Calculated properties

## Ge-III
GFN1-xTB (tight binding) results
energy relative to the lonsdaleite phase: 144.0 meV per atom